Computed values

| compound | symmetry | system | method | result |
|---|---|---|---|---|
| YHf6N9 | R-3 | neutral N vacancy | GGA-PBEsol | change in total supercell magnetisation on introducing a vacancy 0.00 μB |
| YbAgSn | P6̄m2, hexagonal | (0001) facet | r²SCAN | vacuum work function 2.78 eV |
| LuY9Co8Al6 | Pm | - | r²SCAN | ΔEf -0.25 eV atom⁻¹ |
| CuNiTe₄ | P3̄m1, trigonal | no spin | r2SCAN+rVV10 | average volume per atom 22.7 Å^3/atom |
| RaSiN₂ | Cmce, orthorhombic | - | r2SCAN+D4 | average volume per atom 16.0 Å^3/atom |
| Ag₃Au₆Zn | P2₁/m, monoclinic | - | r²SCAN | mass per unit volume 15.24 g/cm³; formation energy with respect to competing phases 8 meV per atom; cohesive energy per atom 3.16 eV atom⁻¹; N(EF) 0.28 per eV per atom |
| CoScAlO4 | P2/m | - | r2SCAN+U | B0 188 GPa |
| KHf₂BTe₂ | P3̄m1, trigonal | - | r²SCAN | average volume per atom 23.6 Å^3/atom |
| ThIr2As | P21/c | - | r²SCAN | net magnetic moment μ 0.00 Bohr magnetons per atom |
| Sc₂₇GeN₂₄ | P4mm, tetragonal | - | r²SCAN | net magnetic moment μ 0.00 Bohr magnetons per atom |
| Gd₂GaTaO₇ | Imma, orthorhombic | - | r²SCAN | B0 193 GPa |
| MnSn₃ | P1̄, triclinic | - | r²SCAN | B0 45 GPa |